Calculated properties

When Ru2NiAl3 in No. 47 (+2.25% [100] uniaxial strain, lateral dimensions fixed) is calculated with DFT (LDA), the density of states N(E) averaged over approximately EF ± 0.4 eV is 0.378 states/eV per atom. When TaNb5C6 in No. 174 (under biaxial strain of -1% in the (0001) plane) is calculated with DFT-PBEsol (remark: doubtful: the cells may differ in a second way, such as a distortion that only some of them made, so their differences needn't come from the stated change), the density of states N(E) averaged over approximately EF ± 0.4 eV is 0.556 states/eV per atom, the total energy per atom referenced to zero strain is 3.174 meV per atom and the average in-plane stress (tensile positive) is -3.346 GPa. We ran DFT-PBEsol on Ti2TaVGe2Si6 in C2 (-1% uniaxial strain along [010]) and found that its density of states N(E) averaged over approximately EF ± 0.4 eV is 0.323 states/eV per atom, its total energy per atom referenced to zero strain is 1.447 meV per atom and its tension-positive uniaxial stress is -3.245 GPa. When Si2HfCN2 in No. 156 is calculated with DFT-PBE, the density of states N(E) averaged over approximately EF ± 0.4 eV is 0.137 states/eV per atom. When Fe2GaO4 in No. 74 (under biaxial strain of -1% in the (100) plane) is calculated with DFT-PBEsol (remark: doubtful), the density of states N(E) averaged over approximately EF ± 0.4 eV is 0.537 states/eV per atom and the electron spin polarization in an energy window around EF is 14.22 %. When MoW2S9 in No. 65 is calculated with AM05, the density of states N(E) averaged over approximately EF ± 0.4 eV is 0.613 states/eV per atom. We ran DFT-PBE on LiTe2O6 in Fd-3m and found that its density of states N(E) averaged over approximately EF ± 0.4 eV is 0.080 states/eV per atom. We ran r²SCAN+D3(BJ) on W3VS4Te4 in No. 6 and found that its density of states N(E) averaged over approximately EF ± 0.4 eV is 0.341 states/eV per atom. We ran DFT-PBE on TeSeO6 in No. 51 (using the WSeO6 cell parameters) (remark: doubtful) and found that its density of states N(E) averaged over approximately EF ± 0.4 eV is 0.445 states/eV per atom. We ran PBE+D3(BJ) on Fe4AsPCl2 in No. 99 (under biaxial strain of +3% in the (001) plane) and found that its density of states N(E) averaged over approximately EF ± 0.4 eV is 0.719 states/eV per atom, its electron spin polarization in an energy window around EF is -14.56 %, its highest spin moment of any atom is 2.339 μB and its average in-plane stress (tensile positive) is 4.244 GPa. When ordered Ta0.5Nb0.5N in No. 156 (under 10 GPa) is calculated with r²SCAN+rVV10, the density of states N(E) averaged over approximately EF ± 0.4 eV is 0.261 states/eV per atom. When Si8C7Ge in No. 6 (uniaxial [001] strain of +1.5%) is calculated with DFT-r2SCAN, the density of states N(E) averaged over approximately EF ± 0.4 eV is 0.076 states/eV per atom.